Q: What does r²SCAN give for an oxygen-for-boron substitution in Ta<sub>3</sub>B<sub>2</sub> [P4/mbm, No. 127] (1 in 12)?
A: The substitution energy E<sub>sub</sub> is 0.0 eV.

Task: estimate the PBEsol result for C substituting for N (site 1 of 6) in Sn2GeSi3N8 [Cm] (1 in 16).
Answer: substitution energy E<sub>sub</sub> 3.4 eV

Q: What does LDA give for the (010) surface of RhPtGe2 [Pmn21] (11.1 Å film) (remark: doubtful: it includes the strain energy of another functional's geometry)?
A: The surface formation energy is 2.3 J/m2.

Task: estimate the PBEsol+D3 result for the (100) face of Al<sub>2</sub>BP<sub>2</sub>As [I-4m2, No. 119] (9.1 Å film).
Answer: WF 4.9 eV

Q: What does r²SCAN+SOC give for the (010) face of Ta<sub>3</sub>W<sub>2</sub>Mo [Cmmm, No. 65] (20.3 Å film)?
A: The density of electronic states g(E) within roughly 0.2 eV on either side of the Fermi level is 0.774 states/eV per atom.

Q: What does MACE-MPA-0 (machine-learned potential) give for a neutral O interstitial in Ir4Rh5 [I4/mmm] (27-atom cell, Rh-rich)?
A: The defect formation energy is 2.5 eV.

Q: What does r²SCAN give for an iron-for-iridium substitution (next to 6 Al, 4 Ir, 2 Ru and 2 Ti) in Ti<sub>2</sub>Ru<sub>3</sub>Ir<sub>3</sub>Al<sub>4</sub> [Imm2, No. 44] (1 in 6)?
A: The substitution energy E<sub>sub</sub> is 2.0 eV.

Q: What does r²SCAN give for a sheet of VPt3S4Se4 [Pm] (1 layer) (remark: doubtful)?
A: The E<sub>vac</sub> − E<sub>CBM</sub> is 5.2 eV.

Task: estimate the r²SCAN+D3(BJ) result for a neutral hydrogen interstitial defect in CaPdSeO<sub>6</sub> [P312, No. 149] (27-atom cell, from the pure elements).
Answer: defect formation energy -0.2 eV

Task: estimate the LDA result for martensitic NbCo<sub>2</sub>Sn.
Answer: density of electronic states g(E) within roughly 0.4 eV on either side of the Fermi level 0.884 states/eV per atom, near-E<sub>F</sub> spin polarization -9.03 % and largest single-site spin moment (m<sub>max</sub>) 0.516 Bohr magnetons

Q: What does r²SCAN give for an iodine-for-selenium substitution in a sheet of PtSSe (1 in 12)?
A: The lattice parameter along the a axis is 3.626 Å, the vertical height h between the lowest and highest atoms is 3.122 Å, the average of the 3 shortest interatomic distances from the doping site is 2.797 Å and the areal strain based on area per atom is 0.341 %.

Q: What does SOGGA give for CoAg [P-6m2, No. 187]?
A: The density of electronic states g(E) within roughly 0.4 eV on either side of the Fermi level is 0.798 states/eV per atom, the near-E<sub>F</sub> spin polarization is -56.93 % and the largest single-site spin moment (m<sub>max</sub>) is 1.728 Bohr magnetons.